DFT results

formula; symmetry; functional; theoretical density [g cm⁻³]; ΔE vs. competing phases [meV/atom]; atomisation energy per atom [eV/atom]
LiAgF4; I4/mcm; r²SCAN+rVV10; 4.62; 28; 3.26